Calculated properties

When conduction electrons in trigonal GeSiO4 [P3_121] is calculated with r2SCAN with spin–orbit coupling, the S (600 K, doping 1e+18 cm⁻³) is -491 μV/K, the S (600 K, doping 1e+19 cm⁻³) is -296 μV/K and the S (600 K, doping 1e+20 cm⁻³) is -123 μV/K.

We ran DFT (r2SCAN) on Ca2HfZrO6 [P21/c] and found that its highest polar LO phonon frequency is 723 cm⁻¹.

When triclinic SrZnFeP2O8 [P-1] is calculated with r2SCAN+U and HSE06, the strongest infrared line wavenumber is 1090 cm⁻¹, the I_IR of the strongest band is 1034 km/mol, the total integrated IR intensity is 8076 km/mol and the highest polar LO phonon frequency is 1183 cm⁻¹.

When trigonal RhLaSbO6 [P312] is calculated with PBEsol+U, the largest longitudinal piezoelectric stress constant is 0.33 C/m², the piezoelectric coefficient d_33 maximized over crystal orientation is 3.8 pC/N, the largest piezoelectric shear constant d is 8.3 pC/N, the magnitude of the hydrostatic piezoelectric coefficient d_h is 0.0 pC/N, the maximum longitudinal piezoelectric voltage coefficient is 24.4 mV m/N and the (k_t²)_max is 0.3 %.